DFT results

Al2TaNbO8 (Cm)
functional: DFT-PBEsol
remark: doubtful: the cell and its end members may not have kept one structure
energy of mixing from AlTaO4 and AlNbO4 in the Cmc21 structure: 1.204 meV/atom